Computed values

When BaTiP₂O₈ (space group C2/m, monoclinic) is calculated with r²SCAN, the V/N is 13.9 A^3/atom.

We ran HSE on perovskite CrYO₃ and found that its V/N is 10.9 A^3/atom.